{"compound": "α-cristobalite SiO2(101) with 4.9 Si-H per nm²", "system": "etch step (*O)3SiH + HF(g) → (*O)2SiHF + *OH (HF breaking the Si-O back bond), cell area 1.63 nm²", "method": "r2SCAN+rVV10", "length of the new silicon–fluorine bond in the reaction product [Å]": 1.59, "length of the new oxygen–hydrogen bond in the reaction product [Å]": 0.96}